First-principles data

At the r2SCAN + transition-state theory with r2SCAN vibrations level, orthorhombic YSi in Cmcm, No. 63 (stoichiometric crystal) (remark: this method missed its lab check on diffusion in compounds; a lower path may exist) shows a local Arrhenius slope at 300 °C, as an activation energy, of the net-transport (not tracer) diffusivity of Y in the a direction of 4.24 eV, a base-10 logarithm of the net-transport diffusion coefficient of yttrium along [100], as distinct from its tracer value, in cm²/s at 100 °C of -57.7, a base-10 logarithm of the net-transport diffusion coefficient of yttrium along [100], as distinct from its tracer value, in cm²/s at 300 °C of -37.7, a base-10 logarithm of the net-transport diffusion coefficient of yttrium along [100], as distinct from its tracer value, in cm²/s at 400 °C of -32.2, a pre-exponential factor of the net-transport (not tracer) diffusion coefficient of Y along a of 0.4 cm²/s and an activation volume ΔV* of the net-transport diffusion coefficient of Y along a (not the tracer coefficient) of 1.18 atomic volumes.

According to RPBE + transition-state theory with r2SCAN vibrations, cubic Al2Y in Fd-3m, No. 227 (stoichiometric crystal) (remark: the same calculation in r2SCAN missed its lab check on diffusion in compounds; a lower path may exist) has a diffusion activation energy Q of Y for net transport, not tracer diffusion, at 300 °C of 2.17 eV, a log10 D_Y (cm²/s) at 100 °C, net transport, not tracer of -31.4, a log10 D_Y (cm²/s) at 300 °C, net transport, not tracer of -21.3 and a log10 D_Y (cm²/s) at 400 °C, net transport, not tracer of -18.5.